DFT results

Within PBEsol ΔSCF on HSE06 geometries, an O atom (bonded to 2 Si at 1.59 Å with an angle of 174°; 3.2 Å from the defect's centre; 2.2 Å into the amorphous SiO2 from the interface) at a Si dangling bond (backed by three C) with added F (charge 0; 0.2 Å into the 4H-SiC from the interface) in a stack of SiO2 on a 4H-SiC(11-20) substrate (remark: atoms' shifts narrowly missed their lab check; one small model of the interface) is found to have an O 1s binding energy shift with respect to the same atom without the defect of -0.13 eV, a ΔEB^initial(O 1s) vs. the same atom without the defect of -0.23 eV and a screening part of the defect-induced O 1s core-level shift (same atom, with vs. without the defect) of 0.10 eV.

Within HSE06 ΔSCF on r2SCAN geometries, an O atom (neighbours Ga at 1.80 Å (which has 4 O), In at 2.09 Å (5 O), In at 2.23 Å (6 O); 2.73 Å from the defect) at an O vacancy holding two H (charge 0; as two H on metals; the missing O was bonded to 2 In and 1 Zn; nearest metals In at 2.0 Å, Zn at 2.1 Å, In at 2.1 Å, Zn at 3.6 Å and Zn at 3.6 Å) in amorphous InGaZnO4 with a low mass density of 5.53 g cm⁻³ (remark: not checked against measurements; a learned potential made the glass) is found to have an O 1s core-level binding energy shift relative to the O average in the defect-free film of -0.27 eV.

An O atom (bonded to 2 Hf at 2.03 to 2.34 Å and 1 Zr at 2.19 Å; 2.9 Å into the orthorhombic Hf0.5Zr0.5O2 from the interface) in a stack of orthorhombic Hf0.5Zr0.5O2(100) on amorphous SiO2 was studied in PBEsol ΔSCF on HSE06 geometries (remark: atoms' shifts narrowly missed their lab check; one small model of the interface; the alloy is an ordered stand-in), where its O 1s core-electron binding-energy shift ΔEb against the site-averaged value inside orthorhombic Hf0.5Zr0.5O2 equals -0.38 eV, its initial-state part of the O 1s shift (relative to the mean line inside the orthorhombic Hf0.5Zr0.5O2) equals -0.29 eV and its final-state (screening) part of the O 1s shift (relative to the mean line inside the orthorhombic Hf0.5Zr0.5O2) equals -0.09 eV.

Within r2SCAN ΔSCF on r2SCAN+rVV10 geometries, an O atom (in C2H3O2; bonded to C; accepting an H bond from N) of reacted acetic acid (split into C2H3O2 (on Hf) and H (on N)) on aminated monoclinic HfO2(001), with 3.8 bridging NH2 and 3.8 bridging OH per nm² (coverage 0.95 per nm²) (remark: not checked against measurements; the surface is metastable, as it has a lower form; other products may be lower) is found to have an EB(O 1s) − EB(O 1s, O bonded to C in AcOH gas) of -2.00 eV, an initial-state contribution to the O 1s core-level shift relative to O bonded to C in gas-phase AcOH of -0.38 eV and a core-hole screening part of the O 1s CLS relative to O bonded to C in an isolated AcOH molecule of -1.62 eV.

An O atom (neighbours Ga at 1.85 Å (which has 4 O), Ga at 1.87 Å (4 O), Zn at 1.99 Å (3 O); 2.55 Å from the defect) at an O vacancy (charge 0; the missing O was bonded to 1 In, 2 Ga and 1 Zn; nearest metals In at 1.4 Å, Ga at 1.8 Å, Zn at 2.5 Å, Ga at 2.5 Å and Ga at 3.5 Å) in amorphous In-Ga-Zn oxide (In:Ga:Zn = 1:2:1) was studied in r2SCAN ΔSCF (remark: not checked against measurements; a learned potential made the glass), where its O 1s core-level binding energy shift relative to the O average in the defect-free film equals 0.39 eV.

An O atom (neighbours In at 2.06 Å (which has 5 O), In at 2.16 Å (5 O), In at 2.32 Å (6 O); 2.36 Å from the defect) at an O vacancy (charge +2; the missing O was bonded to 4 In; nearest metals In at 2.1 Å, In at 2.2 Å, In at 2.4 Å, In at 2.8 Å and In at 3.6 Å) in amorphous indium zinc oxide with an atomic In:Zn ratio of 5:1 was studied in LAK ΔSCF on r2SCAN geometries (remark: not checked against measurements; a learned potential made the glass; without the cell's charged background, about 0.2 eV higher per unit of positive charge), where its O 1s core-level binding energy shift relative to the O average in the defect-free film equals -0.17 eV.

An O atom (of a hydroxyl; neighbours Zn at 1.97 Å (which has 4 O), In at 2.14 Å (5 O); H at 0.970 Å; 0.97 Å from the defect) at interstitial H (charge +1; as a hydroxyl; nearest metals Zn at 2.5 Å, Zn at 2.5 Å, In at 2.7 Å, Ga at 2.9 Å and Zn at 3.0 Å) in amorphous multicomponent oxide with In, Ga and Zn cations in a mole ratio of 1:3:6 was studied in LAK ΔSCF on r2SCAN geometries (remark: a learned potential made the glass; the structure isn't a minimum in HSE06; without the cell's charged background, about 0.2 eV higher per unit of positive charge), where its O 1s core-level binding energy shift relative to the O average in the defect-free film equals 1.38 eV.

Within r2SCAN ΔSCF on r2SCAN+rVV10 geometries, an O atom (bonded to H and C, and to Mg of the surface; donating an H bond to O) of intact adsorbed acetylacetone (enol) on bare MgO(100) (coverage 0.71 per nm²) (remark: not checked against measurements; at best metastable, as a reacted form is lower; less sure, as electrons probably drifted into a level that the hole pulls down) is found to have a core-level O 1s binding-energy shift (relative to O bonded to H and C in gaseous Hacac) of -0.08 eV and a final-state (screening) part of the O 1s shift (relative to O bonded to H and C in gaseous Hacac) of -1.03 eV.